Computed values

## CsAg3F6 in P1, neutral silver monovacancy (V_Ag) (site 2 of 3), 30-atom cell, chemical potentials of the pure elements
r2SCAN results
defect formation enthalpy ΔHf: 0.78 eV